DFT results

In2AlGaSe6 in R3m, 1 + 1 superlattice
functional: M06
calculated VBM–CBM gap: 2.0 eV